First-principles data

We ran DFT (LDA) on a freestanding sheet of rhombohedral HfTeHI (#160) (number of layers: 1) and found that its cleavage energy is 0.24 J/m^2.